Computed values

- a-InGaZnO₄ model prepared by cooling at 270 K/ps, In atom (neighbours O at 2.12, 2.14, 2.16, 2.19, 2.27 and 2.34 Å; nearest metal Zn at 2.89 Å; 4.63 Å from the defect) at an O vacancy with one H 3.0 Å away (charge 0; as H on metal; the missing O was bonded to 1 In, 1 Ga and 1 Zn; the metals nearest to the vacant site are Zn at 1.7 Å, In at 2.1 Å, Ga at 2.5 Å, Zn at 3.2 Å and Zn at 3.5 Å): HSE06 on r2SCAN geometries (remark: a learned potential made the glass; this form is never the stable one in HSE06) atomic s spin population ρ_s in the PAW sphere 0.002 electrons, p contribution to the atom's net spin in its projector augmented-wave (PAW) sphere 0.000 electrons, spin-up minus spin-down d occupation in the atom's PAW sphere 0.000 electrons
- otherwise H-covered Si(001)-2×1, band of the rock of GeH3 bonded to Si (mixed with the motion of the slab's own bonds; 2 modes per cell) at the reacting site after the step Ge2H6(g) → GeH3* + GeH3* (at the two atoms of one dimer (bare Si and bare Sn)), 2.4 nm² cell: rev-vdW-DF2 (remark: not checked against measurements; the product may have lower forms) infrared band strength per cell for out-of-plane polarisation 1.5 km/mol
- amorphous ternary oxide containing indium and zinc in a mole ratio of 1 to 2, O atom (bonded to 4 In; 2.70 Å from the defect) at interstitial H (charge -1; as H on metal; nearest metals Zn at 1.8 Å, In at 2.0 Å, Zn at 2.8 Å, Zn at 3.0 Å and In at 3.0 Å): HSE06 on r2SCAN geometries (remark: such values missed their lab check; a learned potential made the glass; usually not the lowest form at this charge; the sign means little, as η is near 1) ¹⁷O quadrupolar coupling constant C_Q -1.95 MHz
- interstitial H near the interface of SiO2 on Si(001), 2.7 Å into the amorphous SiO2 from interface 1, bonded to 1 O at charge +1, bonded to 1 Si at charge -1: DFT-r2SCAN (remark: one site in one model; one charge is only metastable; its depth differs with its charge; the same calculation in HSE06 missed its lab check) (+1/0) charge transition level above the Si VBM 1.07 eV
- Ir [Fm-3m], free-standing 5.12 nm thick (111) film, 23 atomic layers: DFT-r2SCAN (remark: this method missed its lab check on elements' work functions) work function 5.52 eV
- the reaction Ru(cyclo[CH2CHCHCHCHCH])(C6H6)* → Ru(C6H6)* + cyclo[CH2CHCHCHCHCH]* on Al/Ru-terminated RuAl(110): harmonic transition-state theory on optB88-vdW//rev-vdW-DF2 (remark: the same calculation in rev-vdW-DF2 missed its lab check on barriers) 300 °C reverse rate constant per site at unit coverages, log10(k/s⁻¹) -0.9
- monoclinic ZrO2 [P21/c], Ge on Zr's site next to a vacancy of O, charge +1, spin 1/2, on the O site with 3 Zr at a mean 2.09 Å, about C1 symmetry, nucleus: O with 1 Ge at 2.09 Å and 3 Zr at 2.15 to 2.29 Å, 2.09 Å from the atom with the most spin: DFT-HSE06 (remark: this charge is never the stable one) principal component of A(¹⁷O) with the smallest absolute value -60.3 MHz, ¹⁷O A-tensor eigenvalue of intermediate magnitude -60.7 MHz, largest-magnitude principal value of the ¹⁷O hyperfine tensor -108 MHz, core contribution to the ¹⁷O Fermi contact term 12.3 MHz
- 4H-SiC, aluminum atom occupying a silicon lattice site adjacent to an aluminum atom occupying a silicon lattice site (AlSi–AlSi), 4H polytype, charge 0, spin 1, on the quasi-cubic site of Si and the quasi-cubic site of Si, about Cs symmetry, nucleus: Si with 4 C at 1.84 to 1.89 Å, 1.84 Å from the atom with the most spin: r2SCAN on HSE06 geometries (remark: the ground state is unsure; probably depends on the cell's size; the isotropic part lacks core polarization) isotropic ²⁹Si hyperfine parameter A_iso 12.0 MHz, ²⁹Si dipolar hyperfine coupling T (A∥ = a_iso + 2T) -0.64 MHz